Simulation summary

Compound	Case	Method	Remark	lg(k/s⁻¹) for the reaction starting from the adsorbed state, 250 °C
(001)-oriented monoclinic HfO2 with an aminated surface of 3.8 NH2 bridges and 3.8 OH bridges per nm²	reaction HfCl4 → HfCl3* + Cl*, supercell area 1.06 nm², p_gas = 10 Pa	transition-state theory on ωB97M-V//r²SCAN+rVV10	r2SCAN+rVV10 missed its lab check on sticking probabilities; a lower path may exist; the slab has a lower form; with estimated vibrations	-3.7